DFT results

1. CdHgSTe (space group Pmm2): DFT-PBE bulk modulus B 42 GPa
2. InCl (space group Cmcm): rev-vdW-DF2 bulk modulus B 17 GPa
3. Ga3As2P (space group P3m1): DFT-PBEsol bulk modulus B 74 GPa
4. ReCoTa (space group P3m1): MACE-MPA-0 (machine-learned potential) bulk modulus B 246 GPa
5. TaTiSi2 (space group Pmm2): PET-MAD-S 1.6 (machine-learned potential) bulk modulus B 146 GPa
6. Mg3Cu5O8 (space group Pm): SevenNet-0 (machine-learned potential) bulk modulus B 114 GPa
7. B4SbAs3 (space group P-43m): GFN1-xTB (tight binding) bulk modulus B 147 GPa
8. Sr2TiNbO6 (space group P4/mmm): DFT (LDA) bulk modulus B 203 GPa
9. B2AlSb3 (space group Imm2): DFT-PBEsol bulk modulus B 82 GPa
10. ZrAs (space group Fm-3m): DFT-PBEsol bulk modulus B 129 GPa
11. NaAsF4 (space group R-3m): PET-MAD-S 1.6+D3(BJ) (machine-learned potential) bulk modulus B 68 GPa
12. FeBi2AlO6 (space group R3): PET-OMat-S (machine-learned potential) bulk modulus B 116 GPa